Calculated properties

We ran DFT-r2SCAN on Pb-doped 4H-SiC (P6₃mc, 1.3×10²¹ cm⁻³, 2.78% of C sites substituted) (r2SCAN cell dimensions of the dopant-free crystal, periodic neutral dopants, h site 4-fold coordinated by Si, local point group 3m, spin-orbit effects excluded) (remark: not checked against measurements; another form is close in energy, and other methods may prefer it) and found that its theoretical mean energy of the third-lowest impurity band in the gap (above the valence band edge) is 1.46 eV, its theoretical bottom of the third-lowest impurity band in the gap (above the valence band edge) is 1.07 eV, its theoretical top of the third-lowest impurity band in the gap (above the valence band edge) is 1.77 eV, its filling of the third-lowest impurity band in the gap is 100 %, its share on Pb of the third-lowest impurity band in the gap is 32 % and its share on Pb's neighbors of the third-lowest impurity band in the gap is 21 %.